r2SCAN+D4 gives ZnCdS₂ (space group No. 115) a highest Γ-point phonon frequency of the simulation cell of 313.2 cm⁻¹ and a ΔE_mix vs. F-43m ZnS and F-43m CdS of 17.93 meV per atom. r²SCAN gives Cs3La3TeS5 (space group Cm) a highest Γ-point phonon frequency of the simulation cell of 234.8 cm⁻¹ and a ΔE_mix vs. R3m CsLaTe₂ and R3m CsLaS₂ of 16.16 meV per atom. r²SCAN gives Rb₂LiIrI₆ (space group No. 164) a highest Γ-point phonon frequency of the simulation cell of 228.1 cm⁻¹. PET-OMat-S (machine-learned potential) gives Si₆Ge₅C (space group No. 157) a highest Γ-point phonon frequency of the simulation cell of 652.5 cm⁻¹ and a ΔE_mix vs. P63mc SiC and P63mc SiGe of 108.7 meV per atom. r²SCAN predicts that Ba6ZrSe6S2 (space group I4/mmm) has a highest Γ-point phonon frequency of the simulation cell of 241.5 cm⁻¹ and a ΔE_mix vs. Fm-3m Ba₆ZrS₈ and Fm-3m Ba₆ZrSe₈ of 8.226 meV per atom. r²SCAN predicts that La₇YSe₁₂ (space group No. 5) has a highest Γ-point phonon frequency of the simulation cell of 202.3 cm⁻¹ and a ΔE_mix vs. Fddd La₂Se₃ and Fddd Y₂Se₃ of -0.284 meV per atom. PET-OMat-S (machine-learned potential) gives delafossite CuAlO₂ (space group No. 166) a highest Γ-point phonon frequency of the simulation cell of 727.9 cm⁻¹. r²SCAN gives BaSrLaTaO₆ (space group No. 146) a highest Γ-point phonon frequency of the simulation cell of 777.5 cm⁻¹ and a ΔE_mix vs. R-3 Ba₂LaTaO₆ and R-3 Sr₂LaTaO₆ of 5.725 meV per atom. PET-MAD-S 1.6 (machine-learned potential) gives Ti₄CN (space group No. 65) a highest Γ-point phonon frequency of the simulation cell of 655.0 cm⁻¹. r²SCAN gives cubic CaGeO₃ perovskite a highest Γ-point phonon frequency of the simulation cell of 899.1 cm⁻¹. r²SCAN predicts that Ba2SeS (space group P4/mmm) has a highest Γ-point phonon frequency of the simulation cell of 177.9 cm⁻¹. HSE06 gives MnO (space group No. 36) (-1% biaxial strain in the (001) plane) a highest Γ-point phonon frequency of the simulation cell of 511.3 cm⁻¹, a maximum local spin moment of 4.205 μB, an energy relative to the unstrained structure of 1.207 meV per atom and an average in-plane stress (tensile positive) of -1.461 GPa. In experiments on unstrained MnO (Fm-3m), the ordered moment is 5 μB (for Mn, neutron diffraction). r²SCAN gives NbNi₄Ga (space group No. 2) a highest Γ-point phonon frequency of the simulation cell of 305.0 cm⁻¹. MACE-MPA-0+D3(BJ) (machine-learned potential) predicts that CdHgS2 (space group I-42d) has a highest Γ-point phonon frequency of the simulation cell of 271.8 cm⁻¹. r²SCAN predicts that Ba₂SrCaBi₂Br₂ (space group No. 160) has a highest Γ-point phonon frequency of the simulation cell of 151.1 cm⁻¹ and a ΔE_mix vs. R-3m BaCaBiBr and R-3m BaSrBiBr of 6.296 meV per atom. PBEsol predicts that MgSnO₃ (space group No. 11) has a highest Γ-point phonon frequency of the simulation cell of 697.5 cm⁻¹. PBEsol gives Ca₃MgC₈ (space group No. 71) a highest Γ-point phonon frequency of the simulation cell of 1983 cm⁻¹. PET-OMat-S (machine-learned potential) gives VCr₃B₂ (space group No. 42) a highest Γ-point phonon frequency of the simulation cell of 637.4 cm⁻¹. HSE06 gives Be₂SeS (space group No. 65) a highest Γ-point phonon frequency of the simulation cell of 606.0 cm⁻¹, a ΔE_mix vs. P42/mnm BeS and P42/mnm BeSe of 7.645 meV per atom and an orientationally averaged effective hole mass (harmonic average) of 0.579 m₀. r²SCAN gives fluorite ZrO₂ a highest Γ-point phonon frequency of the simulation cell of 691.1 cm⁻¹. PET-MAD-S 1.6 (machine-learned potential) predicts that CaLaIrRuSn₂ (space group No. 25) has a highest Γ-point phonon frequency of the simulation cell of 199.6 cm⁻¹ and a ΔE_mix vs. P4mm CaLaRu₂Sn₂ and P4mm CaLaIr₂Sn₂ of -18.98 meV per atom. PBEsol predicts that LaScO₄ (space group No. 8) has a highest Γ-point phonon frequency of the simulation cell of 806.6 cm⁻¹. MACE-MPA-0 (machine-learned potential) gives TaAgAl (space group Imma) a highest Γ-point phonon frequency of the simulation cell of 409.0 cm⁻¹. SevenNet-l3i5 (machine-learned potential) predicts that Y₃GeSe₂ (space group No. 12) has a highest Γ-point phonon frequency of the simulation cell of 216.5 cm⁻¹.